Simulation summary

We ran DFT-HSE06 on the (11-20) facet of Ga<sub>2</sub>Ru<sub>3</sub>V<sub>3</sub> (R3m) (4.2 Å film) and found that its density of states within about 0.2 eV of the Fermi level is 0.427 states/eV per atom. We ran DFT-r2SCAN on TaRh2 (Pnma) and found that its formation energy is -0.62 eV per atom. When V<sub>5</sub>NbC<sub>4</sub> (P4/m) is calculated with DFT-r2SCAN, the formation energy is -0.35 eV per atom. We ran PET-OMat-S (machine-learned potential) on Cu<sub>2</sub>PtY<sub>3</sub>Cd<sub>2</sub>Mg (Amm2) and found that its volume is 21.6 Å³ per atom. We ran SevenNet-l3i5 (machine-learned potential) on RuNbO4 (I41md) and found that its elastic constant C44 is 70.80 GPa, its Poisson's ratio (Hill average) is 0.351, its longitudinal speed of sound in a polycrystal is 7.276 km/s, its transverse speed of sound in a polycrystal is 3.482 km/s and its elastic Debye temperature is 514.4 K. We ran DFT-r2SCAN on a neutral H interstitial in CaInAlF6 (P312) (27-atom cell, from the pure elements) and found that its formation energy is 1.47 eV. We ran PBEsol+DMFT on a substitutional Sb impurity at the Si site (SbSi) in Co<sub>2</sub>MnSi (P4/mmm) (1 in 8) and found that its largest lasting moment of a d shell in the paramagnet is 3.349 μB and its largest instantaneous moment of a d shell is 3.537 μB. We ran HSE12 on a substitutional Ca impurity at the Ba site (CaBa) in OsBaF<sub>6</sub> (R-3m) (1 in 4) (remark: doubtful) and found that its calculated widest gap near the Fermi level is 2.818 eV. We ran r2SCAN+D3(BJ) on HfSnSe4 (P-1) and found that its density of states within about 0.4 eV of the Fermi level is 0.234 states/eV per atom, its shear modulus (Hill average) is 16.97 GPa, its Young's modulus (Hill average) is 43.17 GPa and its Poisson's ratio (Hill average) is 0.272. When a substitutional Si impurity at the Al site (SiAl) in AlZn<sub>2</sub>Au<sub>4</sub>Mg (R-3m) (1 in 4) is calculated with MACE-MPA-0 (machine-learned potential), the substitution energy is 1.30 eV. We ran DFT-PBEsol on LaTl2BiSe4 (P2/m) and found that its lattice constant a is 7.429 Å, its lattice constant b is 4.294 Å and its lattice constant c is 7.898 Å. When Co<sub>3</sub>Fe<sub>2</sub> (P-6m2) is calculated with PBEsol+SOC (remark: doubtful), the density of states within about 0.4 eV of the Fermi level is 1.261 states/eV per atom, the largest spin moment on one atom is 1.572 μB and the largest orbital moment on one atom, in size is 0.069 μB. We ran r2SCAN+D4 on the (0001) facet of ThCs<sub>2</sub>I<sub>6</sub> (P-3m1) (6.8 Å film) and found that its ionization potential is 6.22 eV. We ran DFT-r2SCAN on Ta<sub>2</sub>VTi<sub>2</sub>C<sub>5</sub> (Cm) and found that its density of states within about 0.4 eV of the Fermi level is 0.323 states/eV per atom. We ran BEEF-vdW on AgWSr<sub>2</sub>O<sub>6</sub> (C2/m) and found that its density of states within about 0.4 eV of the Fermi level is 0.231 states/eV per atom. When neutral B in an interstitial position (B<sub>i</sub>) in Sc<sub>8</sub>Te (P-62m) (27-atom cell, Sc-rich) is calculated with DFT-r2SCAN, the formation energy is -0.20 eV. We ran DFT-r2SCAN on Si substituting for Ga (next to 3 As and 1 P) in Ga3Al3P2As4 (Pmm2) (1 in 6) and found that its lattice constant a is 3.967 Å, its lattice constant b is 11.92 Å, its lattice constant c is 5.541 Å, its mean distance from the doped site to its 4 nearest neighbours is 2.368 Å and its change in volume per atom is -0.609 %. We ran DFT-HSE06 on a neutral Ag antisite on the Au site (AgAu) (10-fold site) in In<sub>2</sub>Ag<sub>2</sub>Au<sub>7</sub> (C2/m) (33-atom cell) and found that its density of states within about 0.4 eV of the Fermi level is 0.268 states/eV per atom. We ran MACE-MPA-0 (machine-learned potential) on a neutral Ti antisite on the Cu site (TiCu) in CuTi<sub>3</sub> (Pm-3n) (32-atom cell, Ti-rich) and found that its formation energy is 0.57 eV. When Co<sub>4</sub>TaTi<sub>5</sub> (P4/mmm) is calculated with DFT-PBEsol, the bulk modulus is 177 GPa. When a neutral Te vacancy (site 3 of 3) in Cd3SeTe2 (P2) (24-atom cell, from the pure elements) is calculated with DFT-HSE06, the formation energy is 2.73 eV. When Cr<sub>5</sub>MgTe<sub>6</sub>Se<sub>2</sub> (R3m) is calculated with PBEsol+DMFT, the largest lasting moment of a d shell in the paramagnet is 4.422 μB and the largest instantaneous moment of a d shell is 4.497 μB. When NiPd<sub>2</sub>CoFe<sub>4</sub> (P4/mmm) is calculated with N12, the net magnetic moment is 1.64 μB per atom. When NiSnSb (R-3m) is calculated with DFT-HSE06, the density of states within about 0.4 eV of the Fermi level is 0.390 states/eV per atom, the shear modulus (Hill average) is 22.23 GPa, the Young's modulus (Hill average) is 61.79 GPa, the elastic constant C11 is 119.3 GPa, the elastic constant C12 is 76.87 GPa and the elastic constant C13 is 84.99 GPa. We ran mBJ on NiC2N2Se2 (C2/m) and found that its net magnetic moment is 0.29 μB per atom. When Ni<sub>2</sub>FePt<sub>2</sub>Si<sub>2</sub> (C2/m) is calculated with DFT-PBEsol, the volume is 12.3 Å³ per atom. We ran optB86b-vdW on a substitutional Si impurity at the Se site (SiSe) (site 1 of 3) in Ag<sub>3</sub>PSe<sub>4</sub> (Pmn2<sub>1</sub>) (12.5% Si) (remark: doubtful) and found that its net spin moment of the cell is 0.250 μB and its largest spin moment on one atom is 0.045 μB. When Lu substituting for Sc in Sc2Si3 (Fdd2) (1 in 12) is calculated with rev-vdW-DF2 (remark: doubtful: it includes the strain energy of another functional's geometry), the substitution energy is 0.14 eV. When BeZn3S4 (I-42m) is calculated with DFT-r2SCAN, the formation energy is -1.05 eV per atom. When VMoNi12Ga2 (I4/mmm) is calculated with PET-OMat-S (machine-learned potential), the bulk modulus is 194 GPa. When the (11-20) facet of GdRbO<sub>2</sub> (R-3m) (7.0 Å film) is calculated with DFT-PBEsol, the ionization potential is 3.09 eV. When the (100) facet of Ag<sub>2</sub>GeS<sub>2</sub>Se (Cmc2<sub>1</sub>) (5.9 Å film) is calculated with HSE12s, the electron affinity is 3.82 eV.